Simulation summary

rutile O2Sn [P42/mnm], Au on the Sn site (AuSn), most stable geometry for each charge state / HSE06 hybrid DFT (remark: the supercell may bias an open shell's anisotropy; a doubtful electronic state; not checked against measurements) / formation energy change ΔE_form of the defect in charge state 0 for a -1.5% hydrostatic change in cell volume -11 meV / formation energy change ΔE_form of the defect in charge state 0 for a +1.5% hydrostatic change in cell volume 9 meV / E_form(ε_biax = -2%) − E_form(ε_biax = 0), (001) plane, q = 0 -120 meV / ΔEf (q = 0) at -1% strain under uniaxial stress along [100] -12 meV / ΔEf (q = 0) at +1% strain under uniaxial stress along [100] 11 meV